Computed values

Calculations on cubic ZrCu2Zn (Fm-3m, No. 225) with r²SCAN+rVV10 yield a D_calc of 8.15 g cm⁻³, an energy above the convex hull of competing phases of -2 meV/atom, a cohesive energy (E_coh) of 4.23 eV per atom and a Fermi-level density of states of 0.30 per eV per atom.

Calculations on PaGeAs (P4/nmm) with r2SCAN meta-GGA yield a D_calc of 9.60 g cm⁻³, a cohesive energy (E_coh) of 5.23 eV per atom and a Fermi-level density of states of 0.456 per eV per atom.

With r²SCAN+rVV10, we obtain for K2PtH4 (P42/mnm) a D_calc of 3.75 g cm⁻³, an energy above the convex hull of competing phases of -27 meV/atom and a cohesive energy (E_coh) of 2.95 eV per atom.

Calculations on YTa3S6 (R32) with r2SCAN meta-GGA yield a D_calc of 6.87 g cm⁻³, an energy above the convex hull of competing phases of -39 meV/atom and a cohesive energy (E_coh) of 6.12 eV per atom.

With DFT (PBE), we obtain for ZrGa2 (Fd-3m) a D_calc of 7.35 g cm⁻³, an energy above the convex hull of competing phases of 90 meV/atom, a cohesive energy (E_coh) of 4.29 eV per atom and a Fermi-level density of states of 0.19 per eV per atom.

Calculations on monoclinic ordered Ba2CdSb0.5As1.5 (Cm, No. 8) with r²SCAN+rVV10 yield a D_calc of 5.55 g cm⁻³, an energy above the convex hull of competing phases of 12 meV/atom and a cohesive energy (E_coh) of 3.48 eV per atom.

With r²SCAN+D4, we obtain for orthorhombic scandium oxyiodide (Pmmn, No. 59) a D_calc of 4.48 g cm⁻³ and an energy above the convex hull of competing phases of 23 meV/atom.

Calculations on tetragonal PrPd2Hg4Tl3 (I-4m2, No. 119) with r²SCAN+rVV10 yield a D_calc of 12.29 g cm⁻³, an energy above the convex hull of competing phases of 41 meV/atom and a Fermi-level density of states of 0.37 per eV per atom.